Task: estimate the r2SCAN+rVV10 result for the etch step (*N)2SiF2 + CHF3(g) → (*N)SiF3 + *N(CHF2) (CHF3 breaking the Si-N back bond; once the site has reacted with 1 HF; the site also has a dative bond to *NH2) on β-Si₃N₄(0001) surface with 6.0 NH₂ groups and 6.0 NH groups per nm² (1.50 nm² cell).
Answer: length of the new Si-F bond in the product 1.68 Å and length of the new N-C bond in the product 1.42 Å

Q: What does r2SCAN+rVV10 give for the etch step (*Si)2(*SiBr)SiBr + HF(g) → (*Si)2SiBrF + *SiHBr (HF breaking the Si-Si dimer bond) on Si(100)-(2×1), with one Br on each dimer atom (1.18 nm² cell)?
A: The length of the new Si-F bond in the product is 1.60 Å and the length of the new Si-H bond in the product is 1.51 Å.

Task: estimate the r2SCAN+rVV10 result for the etch step (*CH2)2(*O)SiF + HF(g) + HF(g) → (*CH2)2SiF2 + *OH + HF(g) (HF breaking the Si-O back bond, with a second HF as the proton's relay; CH2 in place of two of the site's O neighbours) on α-cristobalite SiO2(101) with 4.9 single silanols per nm² (1.63 nm² cell).
Answer: length of the new Si-F bond in the product 1.61 Å and length of the new O-H bond in the product 0.97 Å